Calculated properties

crystal  space group  case  method  remark  result
Au  Fm-3m  interstitial N, under 1 bar of N2, if no compound forms  PBEsol on rescaled r²SCAN geometries  the same calculation in r2SCAN missed its lab check on heats of solution  log10 of the nitrogen solubility (atoms per host atom) at 100 °C -53.2; log10 of the nitrogen solubility (atoms per host atom) at 400 °C -31.3; log10 of the nitrogen solubility (atoms per host atom) at 800 °C -21.1
iridium oxide (IrO₂)  P4₂/mnm  N interstitial, N takes a site of O and pushes that atom out, under 1 bar each of NH3 and H2, if no compound forms  PBEsol on rescaled r²SCAN geometries  not checked against measurements  log10 of the nitrogen solubility (atoms per host atom) at 100 °C -60.9; log10 of the nitrogen solubility (atoms per host atom) at 400 °C -33.3; log10 of the nitrogen solubility (atoms per host atom) at 800 °C -20.3
tantalum (Ta)  Im3̄m  N–vacancy complex, vacancies in equilibrium, under 1 bar each of NH3 and H2, if no compound forms  PBEsol on rescaled r²SCAN geometries  not checked against measurements; beyond the dilute limit, so only a formal value  log10 of the nitrogen solubility (atoms per host atom) at 800 °C -1.8
WSi2  I4/mmm  interstitial N, under 1 bar each of NH3 and H2, if no compound forms  r²SCAN+rVV10 on rescaled r²SCAN geometries  not checked against measurements  log10 of the nitrogen solubility (atoms per host atom) at 100 °C -50.2; log10 of the nitrogen solubility (atoms per host atom) at 400 °C -27.3; log10 of the nitrogen solubility (atoms per host atom) at 800 °C -16.5